DD-PBE0 run on interstitial hydrogen in amorphous indium zinc oxide (In:Zn = 1:5), mean over sites (remark: a learned potential made the glass; not checked against measurements; some of its traps are shallow in r2SCAN, and may ionise in a larger cell) finished: energy of a hydroxyl with two nearby trapped electrons relative to the hydride in charge state -1 = -0.18 eV
DD-PBE0 run on H_i in a-In-Ga-Zn-O (In:Ga:Zn = 1:3:6), mean over sites (remark: a learned potential made the glass; not checked against measurements; some of its traps are shallow in r2SCAN, and may ionise in a larger cell) finished: energy of a hydroxyl with two nearby trapped electrons relative to the hydride in charge state -1 = -0.24 eV
DD-PBE0 run on hydrogen interstitial in melt-quenched amorphous InGaZnO4 (270 K/ps), mean over sites (remark: a learned potential made the glass; not checked against measurements; some of its traps are shallow in r2SCAN, and may ionise in a larger cell) finished: energy of a hydroxyl with two nearby trapped electrons relative to the hydride in charge state -1 = -0.47 eV
HISS run on interstitial hydrogen in amorphous indium gallium oxide (In:Ga = 3:1), mean over sites (remark: a learned potential made the glass; not checked against measurements; some of its traps are shallow in r2SCAN, and may ionise in a larger cell) finished: energy of a hydroxyl with two nearby trapped electrons relative to the hydride in charge state -1 = -0.39 eV
DFT-HSE06 run on H_i in a-In-Ga-Zn-O (In:Ga:Zn = 1:3:2), mean over sites (remark: a learned potential made the glass; not checked against measurements; some of its traps are shallow in r2SCAN, and may ionise in a larger cell) finished: energy of a hydroxyl with two nearby trapped electrons relative to the hydride in charge state -1 = -0.37 eV
DD-PBE0 run on interstitial H in amorphous Ga-Zn oxide (Ga:Zn = 1:1), mean over sites (remark: a learned potential made the glass; not checked against measurements; some of its traps are shallow in r2SCAN, and may ionise in a larger cell) finished: energy of a hydroxyl with two nearby trapped electrons relative to the hydride in charge state -1 = -0.12 eV
HISS run on interstitial hydrogen in amorphous gallium zinc oxide (Ga:Zn = 5:1), mean over sites (remark: a learned potential made the glass; not checked against measurements; some of its traps are shallow in r2SCAN, and may ionise in a larger cell) finished: energy of a hydroxyl with two nearby trapped electrons relative to the hydride in charge state -1 = 0.01 eV
DFT-r2SCAN run on interstitial hydrogen in amorphous indium gallium oxide (In:Ga = 2:1), mean over sites (remark: a learned potential made the glass; not checked against measurements; some of its traps are shallow in r2SCAN, and may ionise in a larger cell) finished: energy of a hydroxyl with two nearby trapped electrons relative to the hydride in charge state -1 = -0.16 eV